{"formula": "gas-phase dissociation RhCp(PH3) → RhCp + PH3", "xc": "CCSD(T)//ωB97X-D3(BJ)", "remark": "not checked against measurements; a ground state's spin is unsure", "ΔE_diss(0 K) [eV]": 1.64}
{"formula": "reaction Ir(MeCp)(chd)* + O* → Ir(MeCp)* + cyclo[CH(O)CHCH2CH2CHCH]* on Ir(100)", "case": "chd: 1,3-cyclohexadiene", "xc": "harmonic transition-state theory on r2SCAN+rVV10//rev-vdW-DF2", "remark": "the same calculation in rev-vdW-DF2 missed its lab check on barriers; the path may rise further; the barrier may be far too high, as the path may not begin at the reactant's lowest pose; only an estimate, as no saddle converged", "log10(k_rev/s⁻¹) at 300 °C, per site at unit coverages": -7.6}
{"formula": "bare rhodium (111) substrate", "case": "band of the symmetric Rh-C stretch of CH bonded to two C and Rh (mixed with the skeletal bend at CH bonded to two C and Rh; 2 modes per cell) at the reacting site after the step RuCp2 → Ru(C5H5)* + C5H5*, slab model with a cell area of 1.0 nm²", "xc": "GGA-PBEsol", "remark": "such values missed their lab check in r2SCAN+rVV10; the product may have lower forms", "ω_harm (intensity-weighted mean) [cm-1]": 384}
{"formula": "Mo2C", "sg": "Pbcn", "case": "diffusion of interstitial sulfur, kick-out ground state (S substituting for C, the C ejected), highest-energy transition state for diffusion along [001], 5 Mo and 2 C neighbours of S, Mo atoms pushed off their sites", "xc": "r²SCAN", "lower S vibrational frequency ħω normal to the jump path in a rigid host lattice [meV]": 40, "higher vibrational energy ħω of S perpendicular to the migration path (host atoms fixed) [meV]": 76}
{"formula": "Hf0.5Zr0.5O2 + 18.8 at.% Ho (cation basis), orthorhombic Pbca, antipolar, with 4.69% of O sites empty to balance the dopant charge", "case": "fully relaxed, single Hf13Zr13Ho6O61 SQS", "xc": "r²SCAN", "remark": "not checked against measurements; the polar phase is strongly distorted; a more distorted form of the stress-free polar phase is lower; the antipolar phase is strongly distorted; a more distorted form of the stress-free antipolar phase is lower", "energy relative to the polar orthorhombic Pca2_1 phase [meV per formula unit]": -16.8}
{"formula": "sinoite (Si2N2O)", "case": "Co_Si, charge -2, spin 3/2, about C1 symmetry, nucleus: Si with 1 O at 1.56 Å and 3 N at 1.74 to 1.75 Å, 3.13 Å from the atom with the most spin", "xc": "PBEsol on HSE06 geometries", "net spin within the atom's Voronoi cell [electrons]": 0.012}
{"formula": "Mg/1T-ZrS2 monolayer (single adatom)", "xc": "r2SCAN+rVV10", "remark": "this method missed its lab check on barriers; may depend on the cell and k-mesh", "lowest hopping diffusion barrier [eV]": 0.711}
{"formula": "substitutional Se on one S site with an adjacent S vacancy on the opposite side of free-standing monolayer 2H-MoS2", "xc": "rev-vdW-DF2", "remark": "not checked against measurements", "neutral formation energy referenced to solid Se and α-S [eV]": 3.32}
{"formula": "amorphous In-Ga-Zn oxide (In:Ga:Zn = 2:3:1)", "case": "In atom (neighbours O at 2.08, 2.17, 2.19, 2.27 and 2.47 Å; nearest metal Ga at 2.97 Å; 1.94 Å from the defect) at an O vacancy with one H 2.3 Å away (charge 0; as H on metal; the missing O was bonded to 2 In and 1 Ga; the metals nearest to the vacant site are Ga at 1.6 Å, In at 1.9 Å, In at 3.3 Å, In at 3.4 Å and Ga at 3.6 Å)", "xc": "HSE06 on r2SCAN geometries", "remark": "a learned potential made the glass; this form is never the stable one in HSE06", "site-projected s spin magnetisation (PAW sphere) [electrons]": 0.074, "l = 1 projected spin population in the atom's PAW augmentation sphere [electrons]": 0.060, "nd↑ − nd↓ in the atom's PAW sphere [electrons]": 0.016}
{"formula": "an O vacancy holding two H in amorphous Ga-Zn oxide (Ga:Zn = 1:5)", "xc": "HSE06 (relaxed in HSE06)", "remark": "a learned potential made the glass; not checked against measurements", "standard deviation across sites of the minimum single-step activation energy for 2 M–H → M–H + OH (M = metal, q = 0) [eV]": 0.49, "site-to-site spread (1σ) in the lowest elementary-step reaction barrier from two metal-coordinated H to H2 at charge 0 [eV]": 0.33}
{"formula": "the aqueous cleavage of the Si-O bond of Si(NH2)(OH)2-OSiH3 (a cluster model of silicon oxynitride) by water (helped by NH3)", "case": "3 further explicit waters, etchant at 1 mol/L, associative path", "xc": "PBE0-D3(BJ)/SMD//B3LYP-D4", "remark": "this method missed its lab check", "free energy of the pre-reaction complex with respect to the isolated reactants at 25 °C [kJ/mol]": 11.7, "G(TS1) − G(separated reactants) for Si–O bond formation with H transfer at 25 °C [kJ/mol]": 44.3, "Gibbs free energy change for forming the intermediate adduct from the separated reactants at 25 °C [kJ/mol]": 10.9, "Gibbs free energy of TS2 (Si–O bond cleavage) relative to the separated reactants at 25 °C [kJ/mol]": 53.2, "Gibbs free energy of the product complex relative to the separated reactants at 25 °C [kJ/mol]": 13.8}
{"formula": "monoclinic ZrO2", "case": "B_i", "xc": "r2SCAN with HSE06 band edges", "remark": "a lower state may be missing; a further charge may be stable", "lowest charge state that is stable [e]": -3}